HSE06 with spin-orbit coupling where it matters, averaged at 300 K, over all directions run on Tl2Hg3Te4 (C2/c) finished: average effective mass of holes with the HSE06 hybrid functional = 0.41 m_0
HSE06 with spin-orbit coupling where it matters, averaged at 300 K, over all directions run on ordered Mg0.25Zn0.75O (Pmn21), carriers: both finished: average effective mass of holes with the HSE06 hybrid functional = 2.50 m_0